Computed values

one Ag atom on free-standing monolayer 1H-MoSe2 with O in place of one Se of the upper face; r2SCAN+rVV10 (remark: not checked against measurements); out-of-plane diffusion barrier across the sheet from the top side, from the landing site 3.92 eV; crossing barrier from the lower face to the upper face, with the landed adatom as initial state 3.80 eV
gaseous SnCl3Br; PBE0-D3(BJ); interatomic distance between the central tin atom and the chlorine atom of the ligand 2.294 Å; interatomic distance between the central tin atom and the bromine atom of the ligand 2.433 Å; IAO partial charge of the central Sn atom 1.24 e; Q_Bader of the central Sn 2.00 e
gas-phase abstraction Ru(PhEt)(chd) + H → Ru(cyclo[C(CHCH3)CHCHCHCHCH])(chd) + H2, PhEt: ethylbenzene, chd: 1,3-cyclohexadiene; ωB97X-D3(BJ); doublet TS entropy relative to isolated reactants (T = 298 K, p = 1 bar) -100.8 J/(mol K); change in zero-point energy on going from the free reactants to the doublet transition state -6.5 kJ mol⁻¹
the gas-phase dissociative electron attachment e⁻ + CoOBr2 → CoOBr + Br⁻; B2GP-PLYP-D3(BJ)//ωB97X-D3(BJ) (remark: not checked against measurements; the double hybrid and the other functionals disagree); thermodynamic energy threshold E_thr at 0 K -2.89 eV
hydroxylated bixbyite-type In2O3(111) (3.4 bridging OH nm⁻²), band of the O-H stretch of OH bonded to two In (one mode per cell) at the reacting site before the step O-H* + SiMe3(NMe2) → O-SiMe3* + HNMe2, 1.8 nm² cell; PBEsol; average length of the stretching bonds 0.973 Å
amorphous In-Ga-Zn-O (In:Ga:Zn = 2:3:1), Ga atom (bonded to 4 O; 3.87 Å from the defect) at an O vacancy holding two H (charge 0; as two H on metals; the missing O was bonded to 2 In, 1 Ga and 1 Zn; nearest metals In at 1.8 Å, Ga at 2.1 Å, Zn at 2.4 Å, In at 2.4 Å and In at 3.4 Å); r2SCAN (remark: such values missed their lab check; a learned potential made the glass); gallium-71 quadrupolar coupling C_Q -15.1 MHz; electric-field-gradient (EFG) asymmetry η 0.44
amorphous In-Ga-Zn-O (In:Ga:Zn = 4:2:3), O atom (neighbours Ga at 1.93 Å (which has 5 O), Zn at 2.02 Å (5 O), In at 2.24 Å (6 O), In at 2.26 Å (6 O)), defect-free, quenched sample 2, 1 eV broadening, energy scale calibrated to ZnO's measured peak; r2SCAN with half a core hole (remark: such values missed their lab check; a learned potential made the glass); X-ray absorption onset E_onset at the O K edge (0.25 Mb criterion) 531.66 eV; normalized first moment of the O K-edge XAS spectrum over 528–548 eV 538.84 eV; O K-edge NEXAFS peak position (1st of 2) 533.9 eV; energy of the 2nd of 2 maxima in the oxygen K-edge X-ray absorption spectrum 540.4 eV
surface reaction PH2_ads → PH_ads + H_ads on NiSi(111), Ni/Si termination; rev-vdW-DF2 (remark: not checked against measurements); reaction energy relative to isolated adsorbed species, without coadsorbate interactions -0.53 eV
bare C54-TiSi2(001), F atom (bonded to Mo, and to Ti of the surface; one of 3 alike) of intact adsorbed MoF6, coverage 0.64 per nm²; PBEsol ΔSCF on r2SCAN+rVV10 geometries (remark: its lab check passed, but had no case like this; the thin slab distorts; the surface is metastable, as it has a lower form; partly dissociated, with a bond stretched by over 18%; at best metastable, as a reacted form is lower; a bond of the surface opens); F 1s core-level binding energy relative to EF (calibrated against one experimental peak) 684.33 eV
Si dangling bond back-bonded to two N and one O near the Si4O5N2/Si(001) interface, 1.9 Å into the amorphous Si4O5N2 from interface 1, total charge 0, reaction: Si• + H2O → Si-OH + H; r2SCAN (remark: one path at one site in one model; an end point may not be fully relaxed; more than one step, with one saddle converged; not checked against measurements); energy of the transition state relative to the final state 0.59 eV
elementary step CH2NH* + * → CH2* + NH* on Ru(10-15); optB88-vdW//rev-vdW-DF2 (remark: not checked against measurements); reaction energy relative to isolated adsorbed species, without coadsorbate interactions -0.25 eV
a-SiOₓ (x = 1.75, Si40O70 model), reaction Si-O + H2O → Si-OH + H-O of one molecule with one Si-O bond, at one 1.63 Å bond picked as typical, with the attacked Si bonded to 4 O, and the leaving O to 2 Si at an angle of 139° to the bond; r2SCAN on r2SCAN+rVV10 geometries (remark: not checked against measurements; the glass is a bond-switching model); pre-reaction complex (PRC) formation energy from the free gas molecule and the empty glass host -0.42 eV
non-crystalline InGaZnO4, O atom (bonded to 1 In, 1 Ga and 2 Zn; to 2 In and 1 Ga without the defect; 3.56 Å from the defect) at an O vacancy holding one H (charge -1; as H on metal; the missing O was bonded to 1 In and 3 Zn; nearest metals Zn at 1.7 Å, Zn at 1.9 Å, Zn at 2.6 Å, In at 3.1 Å and Ga at 3.3 Å); HSE06 on r2SCAN geometries (remark: such values missed their lab check; a learned potential made the glass; metals trap two of the electrons, and in HSE06 such forms are almost never as stable as charge +1); ¹⁷O quadrupole coupling constant (C_Q) -2.84 MHz
clean α-Al2O3(0001), surface O atom (bonded to 2 Al, and to Si of the adsorbate; 0.4 Å above the adsorbate-free surface's top heavy atom) beside reacted SiMe3(OH) (split into C2H7OSi (on Al and O) and CH3 (on Al)), coverage 0.73 per nm²; r2SCAN on r2SCAN+rVV10 geometries (remark: other products may be lower); Bader atomic charge q(O) in the electronic ground state -1.67 e; Bader charge of O with the core hole (hole charge included) -0.97 e
amorphous Si3N4 film surface with NH2 and NH site densities of 4.3 and 4.3 nm⁻², respectively, reaction Ru(dmbd)(CO)3 → Ru(dmbd)(CO)2* + CO (Ru(dmbd)(CO)3 = tricarbonyl(2,3-dimethylbutadiene)ruthenium) at a full inhibitor layer of acetic acid (bound by AcOH + NH2* → C2H3O2* + NH3; 4.3 per nm²), 1.16 nm² cell, gas at 10 Pa; transition-state theory on rev-vdW-DF2//r2SCAN+rVV10 (remark: not checked against measurements; a spectator ligand has slipped on or left its metal; its edge-sharing tetrahedra may be unusually reactive; one patch of a glass that a learned potential made; the slab has a lower form; with estimated vibrations); decadic logarithm of the rate coefficient in s⁻¹ for reaction out of the adsorbed state at 250 °C -12.8
zinc-blende Si0.5Ge0.5, defect pair of H at an interstitial site and a C atom occupying a Si lattice site, an ordered alloy, charge 0, spin 1/2, about C3v symmetry, nucleus: C with 1 H at 1.11 Å and 3 Ge at 2.05 Å, part of the defect, 3.27 Å from the atom with the most spin; HSE06; A_iso(¹³C) 99.8 MHz; ¹³C anisotropic hyperfine parameter b (A∥ = a + 2b) 6.29 MHz; spin density integrated over the atom's Voronoi cell 0.061 electrons; spin-up minus spin-down s occupation in the atom's PAW sphere 0.014 electrons; spin-up minus spin-down p occupation in the atom's PAW sphere 0.036 electrons